ScZnGa2 (Cmcm)
functional: r2SCAN meta-GGA
absorption of a small sphere in water (400 to 700 nm): 10 μm²/μm³
absorption of a small sphere in water (700 to 1350 nm): 4.4 μm²/μm³

BaCaPtAl (R3m)
functional: r2SCAN+rVV10
absorption of a small sphere in water (400 to 700 nm): 43 μm²/μm³
absorption of a small sphere in water (700 to 1350 nm): 7.3 μm²/μm³

Ni₃Ir₂ (R-3m)
functional: r2SCAN meta-GGA
absorption of a small sphere in water (400 to 700 nm): 10 μm²/μm³
absorption of a small sphere in water (700 to 1350 nm): 2.8 μm²/μm³

Ca₃Rh (P6₃/m)
functional: r2SCAN meta-GGA
absorption of a small sphere in water (400 to 700 nm): 32 μm²/μm³
absorption of a small sphere in water (700 to 1350 nm): 7.5 μm²/μm³

SrPd₂SnP (P4/nmm)
functional: r2SCAN meta-GGA
absorption of a small sphere in water (400 to 700 nm): 33 μm²/μm³
absorption of a small sphere in water (700 to 1350 nm): 6.2 μm²/μm³

MgAu₃In (P2₁/m)
functional: r2SCAN meta-GGA
absorption of a small sphere in water (400 to 700 nm): 18 μm²/μm³
absorption of a small sphere in water (700 to 1350 nm): 3.1 μm²/μm³

LaCu2GaAl (I-4m2)
functional: r2SCAN meta-GGA
absorption of a small sphere in water (400 to 700 nm): 20 μm²/μm³
absorption of a small sphere in water (700 to 1350 nm): 6.2 μm²/μm³

Sr₂Ru₂Si₂C (C2/m)
functional: r2SCAN meta-GGA
absorption of a small sphere in water (400 to 700 nm): 16 μm²/μm³
absorption of a small sphere in water (700 to 1350 nm): 8.0 μm²/μm³

ZrPd₂Bi (P4/mmm)
functional: r2SCAN meta-GGA
absorption of a small sphere in water (400 to 700 nm): 12 μm²/μm³
absorption of a small sphere in water (700 to 1350 nm): 4.9 μm²/μm³

MgIrGa4 (Pmma)
functional: r2SCAN meta-GGA
absorption of a small sphere in water (400 to 700 nm): 8.7 μm²/μm³
absorption of a small sphere in water (700 to 1350 nm): 3.9 μm²/μm³

SrLaPd₂Ge₄ (Amm2)
functional: r2SCAN meta-GGA
absorption of a small sphere in water (400 to 700 nm): 20 μm²/μm³
absorption of a small sphere in water (700 to 1350 nm): 7.9 μm²/μm³

TiVN₂ (P4/mmm)
functional: r2SCAN meta-GGA
absorption of a small sphere in water (400 to 700 nm): 26 μm²/μm³
absorption of a small sphere in water (700 to 1350 nm): 3.2 μm²/μm³

Mg₄CdIn₃ (P4/mmm)
functional: r2SCAN meta-GGA
absorption of a small sphere in water (400 to 700 nm): 6.4 μm²/μm³
absorption of a small sphere in water (700 to 1350 nm): 2.3 μm²/μm³

CaCoGe2 (Cmcm)
functional: r2SCAN meta-GGA
absorption of a small sphere in water (400 to 700 nm): 20 μm²/μm³
absorption of a small sphere in water (700 to 1350 nm): 8.1 μm²/μm³

ZrTaRu₂ (Fm-3m)
functional: r2SCAN meta-GGA
absorption of a small sphere in water (400 to 700 nm): 8.3 μm²/μm³
absorption of a small sphere in water (700 to 1350 nm): 6.6 μm²/μm³

PuPt3 (Pm-3m)
functional: r2SCAN meta-GGA
absorption of a small sphere in water (400 to 700 nm): 6.6 μm²/μm³
absorption of a small sphere in water (700 to 1350 nm): 2.4 μm²/μm³

Ca₂Cu₂Zn₃ (C2/m)
functional: r2SCAN meta-GGA
absorption of a small sphere in water (400 to 700 nm): 28 μm²/μm³
absorption of a small sphere in water (700 to 1350 nm): 4.1 μm²/μm³

HfTa4Mo (C2/m)
functional: r2SCAN meta-GGA
absorption of a small sphere in water (400 to 700 nm): 15 μm²/μm³
absorption of a small sphere in water (700 to 1350 nm): 4.6 μm²/μm³

Mo2CuGa5 (Cmmm)
functional: r2SCAN meta-GGA
absorption of a small sphere in water (400 to 700 nm): 5.7 μm²/μm³
absorption of a small sphere in water (700 to 1350 nm): 1.9 μm²/μm³

BaRuAl₄ (Pmma)
functional: r2SCAN meta-GGA
absorption of a small sphere in water (400 to 700 nm): 15 μm²/μm³
absorption of a small sphere in water (700 to 1350 nm): 8.5 μm²/μm³

TiIr₆Zn₅ (Immm)
functional: r2SCAN meta-GGA
absorption of a small sphere in water (400 to 700 nm): 12 μm²/μm³
absorption of a small sphere in water (700 to 1350 nm): 7.1 μm²/μm³

CaNiSi (P2₁3)
functional: r2SCAN meta-GGA
absorption of a small sphere in water (400 to 700 nm): 21 μm²/μm³
absorption of a small sphere in water (700 to 1350 nm): 5.2 μm²/μm³

Nb2Pd9Ga (P4/mmm)
functional: r2SCAN meta-GGA
absorption of a small sphere in water (400 to 700 nm): 8.8 μm²/μm³
absorption of a small sphere in water (700 to 1350 nm): 2.5 μm²/μm³

TiVCAs (P-3m1)
functional: r2SCAN meta-GGA
absorption of a small sphere in water (400 to 700 nm): 15 μm²/μm³
absorption of a small sphere in water (700 to 1350 nm): 4.7 μm²/μm³